First-principles data

[DFT-r2SCAN] NbBaO3 (P6_3/mmc, no. 194), Sb substituting for Nb (SbNb), 1/8 substitution: substitution energy = 4.60 eV
[DFT-HSE06] NaCsTe (P4/nmm, no. 129), (1 0 0) surface plane, slab thickness = 5.2 Å: ionization energy = 3.37 eV
[r2SCAN+D3(BJ)-ATM] BiZn3Y3Cs3Se8 (Cm, no. 8), middle dopant–dopant configuration (remark: doubtful): pair association energy (negative favors association) = -0.331 eV
[DFT-HSE06] AgCo4Nb (F-43m, no. 216): computed electronic band gap = 0.00 eV
[DFT-r2SCAN] Gd2CCl (R-3m, no. 166), (11-20) surface plane, slab thickness = 3.6 Å: conduction band minimum below the vacuum level = 2.64 eV
[DFT-PBEsol] VRh3 (Pm-3m), Cr substituting for Rh, 1 in 24: density of states within about 0.4 eV of the Fermi energy = 0.761 states/eV per atom, degree of spin polarisation around EF = -0.16 %, total spin magnetic moment of the cell = 1.1 Bohr magnetons, max. atomic spin moment ms = 1.116 Bohr magnetons
[DFT-HSE06] PdPtFe4 (F-43m, no. 216), Mn substituting for Fe (MnFe), 1/16 substitution (remark: doubtful): substitution energy = 0.35 eV
[DFT-r2SCAN] TiTa4C5 (R-3m, no. 166), Hf substituting for Ta (HfTa) (site 2 of 2), 1/16 substitution: lattice parameter a = 3.146 Å, cell length c = 38.45 Å, average distance from the impurity site to the 6 nearest atoms = 2.260 Å, ΔV_atom/V_atom = 0.520 %
[DFT-PBEsol] BaIrPdIn2 (P4/nmm), (100) surface, 7.0 Å film: specific surface energy = 0.91 J/m²
[PET-MAD-S 1.6 (machine-learned potential)] RhRu4Sc5 (P4/mmm, no. 123), (1 1 0) surface plane, slab thickness = 6.7 Å: specific surface energy = 2.18 J/m²
[DFT-HSE06] Pb7S5Se2 (P-1), (010) surface, 8.5 Å film: mean NN distance = 2.742 Å, z_max − z_min of the slab's atomic positions = 6.970 Å, shortest nearest-neighbor distance = 2.626 Å
[DFT-r2SCAN] FeB-type zirconium monogermanide, (1 1 0) surface plane, slab thickness = 6.8 Å: mean NN distance = 2.630 Å, z_max − z_min of the slab's atomic positions = 5.812 Å, shortest nearest-neighbor distance = 2.544 Å
[DFT-r2SCAN] In2ZnRh2 (P4/mbm, no. 127), (1 0 0) surface plane, slab thickness = 13.0 Å: work function Φ = 4.28 eV
[rev-vdW-DF2] WMoS2Te2 (P-6m2, no. 187), Cr substituting for Mo (CrMo), 1/4 substitution: lattice parameter a = 3.327 Å, cell length c = 13.27 Å, average distance from the impurity site to the 6 nearest atoms = 2.631 Å, ΔV_atom/V_atom = -0.768 %
[DFT-r2SCAN] SrLi2AsH (Cmcm, no. 63), neutral interstitial Li (Li_{i}), 40 atoms/cell: maximum displacement of a host atom from its unrelaxed position = 0.411 Å
[DFT-HSE06] ScMgNO (P4/mmm, no. 123), Y substituting for Sc (YSc), 1/8 substitution: computed widest gap in the density of states around EF = 2.003 eV, computed electronic gap between occupied and empty levels = 2.003 eV